We ran MACE-MPA-0 (machine-learned potential) on PdRuSi₄ (space group R3̄m) (-1% biaxial strain in the (0001) plane) (remark: doubtful: it relaxed to a cell whose proportions differ from the given one's by over 8%) and found that its strain-induced change in total energy is 1.049 meV per atom and its average in-plane stress (tensile positive) is -0.850 GPa.

We ran PET-OMat-S (machine-learned potential) on Cu₂NiCo (space group P4mm) (-3.6% biaxial strain in the (001) plane) and found that its strain-induced change in total energy is 21.00 meV per atom and its average in-plane stress (tensile positive) is -9.126 GPa.

When SnGe₂SiO₈ (space group Pm) (-4.5% uniaxial strain along [010]) is calculated with MACE-MPA-0 (machine-learned potential), the strain-induced change in total energy is 23.85 meV per atom and the σ_uniaxial (tensile > 0) is -17.57 GPa.

We ran PET-OMat-S (machine-learned potential) on a two-dimensional crystal of Sb₂SeTe₂ (+2.25% biaxial strain in its plane) and found that its strain-induced change in total energy is 6.820 meV per atom and its average in-plane stress (tensile positive) is 1.477 N/m.

When a two-dimensional crystal of C (+2.4% biaxial strain in its plane) is calculated with SevenNet-0 (machine-learned potential), the strain-induced change in total energy is 35.21 meV per atom and the average in-plane stress (tensile positive) is 8.539 N/m.

We ran SevenNet-0 (machine-learned potential) on a two-dimensional crystal of ReWS₄ (+0.5% biaxial strain in its plane) and found that its strain-induced change in total energy is 0.671 meV per atom and its average in-plane stress (tensile positive) is 0.737 N/m.

We ran MACE-MPA-0 (machine-learned potential) on Ni₃Co₃FeMn (space group R3̄m) (+0.75% biaxial strain in the (0001) plane) and found that its strain-induced change in total energy is 1.517 meV per atom and its average in-plane stress (tensile positive) is 2.821 GPa.

When Ni₉PtFeMn (space group P3m1) (-1.6% biaxial strain in the (0001) plane) is calculated with MACE-MPA-0 (machine-learned potential), the strain-induced change in total energy is 8.526 meV per atom and the average in-plane stress (tensile positive) is -7.648 GPa.

When hexagonal GaP (-1% biaxial strain in the (10-10) plane) is calculated with DFT (LDA), the strain-induced change in total energy is 2.552 meV per atom and the average in-plane stress (tensile positive) is -1.989 GPa.

When a two-dimensional crystal of Ga₆Te₃Se₂S (+3% uniaxial strain along a shortest lattice vector) is calculated with PET-MAD-S 1.6 (machine-learned potential), the strain-induced change in total energy is 5.633 meV per atom and the 2D uniaxial stress σ (positive in tension) is 1.792 N/m.

We ran MACE-MPA-0 (machine-learned potential) on SrAl2HfO6 (space group Imm2) (-1.6% biaxial strain in the (001) plane) and found that its strain-induced change in total energy is 5.508 meV per atom and its average in-plane stress (tensile positive) is -5.364 GPa.

We ran PET-OMAD-S (machine-learned potential) on rock-salt TiN (space group Fm3̄m) (+5.4% shear strain between [110] and [001]) and found that its strain-induced change in total energy is 10.79 meV per atom and its shear stress is 6.713 GPa.

When AlLaO₃ (space group Imma) (-3% biaxial strain in the (001) plane, other dimensions held) is calculated with PET-OMat-S (machine-learned potential), the strain-induced change in total energy is 30.45 meV per atom and the average in-plane stress (tensile positive) is -15.82 GPa.

When InGaMgO4 (space group R3m) (-0.5% uniaxial strain along [0001]) is calculated with DFT (PBEsol), the strain-induced change in total energy is 0.188 meV per atom and the σ_uniaxial (tensile > 0) is -0.856 GPa.

When Al₂Ga₃In₃As₈ (space group P3m1) (+1.2% biaxial strain in the (0001) plane) is calculated with GFN1-xTB (tight binding), the strain-induced change in total energy is 2.363 meV per atom and the average in-plane stress (tensile positive) is 1.284 GPa.

We ran PET-OMat-S (machine-learned potential) on Fe₃MnB₄ (space group Pm) (+2% biaxial strain in the (001) plane, other dimensions held) and found that its strain-induced change in total energy is 11.14 meV per atom and its average in-plane stress (tensile positive) is 10.60 GPa.

When hexagonal FeGe (space group P6/mmm) (+2.4% shear strain between [0001] and [1-100]) is calculated with CHGNet 0.3.0 (machine-learned potential), the strain-induced change in total energy is 0.050 meV per atom and the shear stress is 0.013 GPa.

We ran DFT (r2SCAN) on a two-dimensional crystal of Pb₂SSe (+2% uniaxial strain in its plane, at right angles to a shortest lattice vector, other dimensions held) and found that its strain-induced change in total energy is 1.691 meV per atom and its 2D uniaxial stress σ (positive in tension) is 0.553 N/m.

When ZnCd₄Te₅ (space group Imm2) (-3% biaxial strain in the (001) plane) is calculated with vdW-DF-C09, the strain-induced change in total energy is 7.837 meV per atom and the average in-plane stress (tensile positive) is -1.282 GPa.

When Mn3GaN (space group Pm-3m) (+1% biaxial strain in the (001) plane) is calculated with MACE-MPA-0 (machine-learned potential), the strain-induced change in total energy is 1.686 meV per atom and the average in-plane stress (tensile positive) is 2.413 GPa.

When tetragonal BaO₂ (+1.6% biaxial strain in the (100) plane) is calculated with PBE+D3(BJ), the strain-induced change in total energy is 3.000 meV per atom and the average in-plane stress (tensile positive) is 1.940 GPa.

When quartz (SiO₂) (space group P3₂21) (-1% uniaxial strain along [0001]) is calculated with AM05, the strain-induced change in total energy is 0.404 meV per atom and the σ_uniaxial (tensile > 0) is -1.104 GPa.

When Ta2WN3 (space group P-6) (-2.25% uniaxial strain along [0001], other dimensions held) is calculated with PET-OMAD-S (machine-learned potential), the strain-induced change in total energy is 11.74 meV per atom and the σ_uniaxial (tensile > 0) is -15.50 GPa.

We ran PET-MAD-S 1.6 (machine-learned potential) on anti-CdI2-type Ti2O (space group P-3m1) (+1.5% biaxial strain in the (0001) plane) and found that its strain-induced change in total energy is 5.322 meV per atom and its average in-plane stress (tensile positive) is 4.534 GPa.

We ran GFN1-xTB (tight binding) on In₂PAs (space group Pmn2₁) (+1.5% shear strain between [010] and [001]) and found that its strain-induced change in total energy is 0.308 meV per atom and its shear stress is 0.236 GPa.

We ran CHGNet 0.3.0 (machine-learned potential) on Mo₅Ti (space group P4/mmm) (-2% uniaxial strain along [100]) and found that its strain-induced change in total energy is 2.962 meV per atom and its σ_uniaxial (tensile > 0) is -2.923 GPa.

When ReMo₂NbS₈ (space group Imm2) (+1.5% biaxial strain in the (010) plane, other dimensions held) is calculated with PBE+D3(BJ), the strain-induced change in total energy is 6.289 meV per atom and the average in-plane stress (tensile positive) is 3.990 GPa.

We ran MACE-MPA-0 (machine-learned potential) on ZnCdEuP₂ (space group P3m1) (+1.5% biaxial strain in the (11-20) plane) and found that its strain-induced change in total energy is 3.281 meV per atom and its average in-plane stress (tensile positive) is 1.581 GPa.

We ran MACE-MPA-0 (machine-learned potential) on GeFe2O4 (space group Fd-3m) (+1.2% biaxial strain in the (110) plane) and found that its strain-induced change in total energy is 2.141 meV per atom and its average in-plane stress (tensile positive) is 2.568 GPa.

When α-SnCsI₃ (space group Pm3̄m) (+1.2% uniaxial strain along [111]) is calculated with DFT (PBEsol), the strain-induced change in total energy is 0.234 meV per atom and the σ_uniaxial (tensile > 0) is 0.137 GPa.

We ran MACE-MPA-0+D3(BJ) (machine-learned potential) on TiHfSr₂O₆ (space group P4/mmm) (+2.4% uniaxial strain along [001], other dimensions held) and found that its strain-induced change in total energy is 7.374 meV per atom and its σ_uniaxial (tensile > 0) is 7.264 GPa.

When InAlSb2 (space group Pmn21) (-0.75% biaxial strain in the (100) plane) is calculated with DFT (PBE), the strain-induced change in total energy is 0.996 meV per atom and the average in-plane stress (tensile positive) is -0.644 GPa.